Task: estimate the transition-state theory on rev-vdW-DF2//r2SCAN+rVV10 result for the reaction O-H* + La(iPrCp)3 → O-La(iPrCp)2* + iPrCpH (first ligand exchange) on α-cristobalite SiO2(101) surface with 4.9 single silanol groups/nm² (1.63 nm² surface cell) (remark: r2SCAN+rVV10 missed its lab check on barriers; crowded by its periodic images; the products lie above the transition state).
Answer: log10(kf/s⁻¹) at 100 °C starting from the adsorbed pre-reaction complex 6.3, log10(kf/s⁻¹) at 200 °C starting from the adsorbed pre-reaction complex 7.6, log10(kf/s⁻¹) at 300 °C starting from the adsorbed pre-reaction complex 8.5 and log10(kf/s⁻¹) at 400 °C starting from the adsorbed pre-reaction complex 9.1